ordered In0.625Al0.375As0.25Sb0.75 (Pm) by r²SCAN+rVV10 -> calculated widest DOS gap near the Fermi level EF 0.409 eV, calculated E_LUMO − E_HOMO 0.409 eV
ordered K0.8Na0.2At (R-3m) by mBEEF (remark: doubtful: it includes the strain energy of another functional's geometry) -> ΔEf -1.7 eV atom⁻¹
Pt2Ni8Ga (C2/m), (100) surface, 12.3 Å film by HSE06 hybrid DFT (remark: doubtful) -> vacuum work function 4.5 eV
Zr2MoCu (Fm-3m) by r2SCAN meta-GGA -> density of states within about 0.4 eV of the Fermi energy 0.692 states/eV per atom